Simulation summary

[PBEsol] C1 N5 Ti6 (space group #10), +2.4% biaxial (001) strain at constant perpendicular cell length: mean NN distance = 2.134 angstrom, shortest N–neighbor distance in the first coordination shell = 2.131 angstrom, longest N–neighbour distance in the first coordination sphere = 2.169 angstrom
[PBE+D3(BJ)] S5 Se1 Sn3 (space group #8), [100], [010] shear strain component = +0.75%: mean NN distance = 2.590 angstrom, shortest Sn–neighbor distance in the first coordination shell = 2.564 angstrom, longest Sn–neighbour distance in the first coordination sphere = 2.701 angstrom
[PBEsol] 27R-SiC (space group R3m), +3.6% uniaxial strain along [1-100], other dimensions held: mean NN distance = 1.899 angstrom, shortest Si–neighbor distance in the first coordination shell = 1.896 angstrom, longest Si–neighbour distance in the first coordination sphere = 1.930 angstrom
[PBE] Cl1 O4 Tl1 (space group #216), +3% biaxial (001) strain at constant perpendicular cell length: mean NN distance = 1.774 angstrom, shortest O–neighbor distance in the first coordination shell = 1.473 angstrom, longest O–neighbour distance in the first coordination sphere = 1.473 angstrom
[PBE+D3(BJ)] S1 Se1 V1 (space group #187), +2% biaxial (0001) strain at constant perpendicular cell length: mean NN distance = 2.432 angstrom, shortest S–neighbor distance in the first coordination shell = 2.384 angstrom, longest S–neighbour distance in the first coordination sphere = 2.384 angstrom
[r2SCAN] Al3 Cu1 Nb2 Ru4 (space group #38), +1.6% biaxial (010) strain at constant perpendicular cell length: mean NN distance = 2.617 angstrom, shortest Ru–neighbor distance in the first coordination shell = 2.602 angstrom, longest Ru–neighbour distance in the first coordination sphere = 3.175 angstrom
[r2SCAN] Ag1 In1 O8 W2 (space group #13), -2.4% biaxial (001) strain at constant perpendicular cell length: mean NN distance = 1.895 angstrom, shortest W–neighbor distance in the first coordination shell = 1.742 angstrom, longest W–neighbour distance in the first coordination sphere = 2.185 angstrom
[PBEsol] Te8 W1 Zr1 (space group #89), +2.4% strain along [110], no Poisson relaxation: mean NN distance = 2.846 angstrom, shortest W–neighbor distance in the first coordination shell = 2.833 angstrom, longest W–neighbour distance in the first coordination sphere = 2.836 angstrom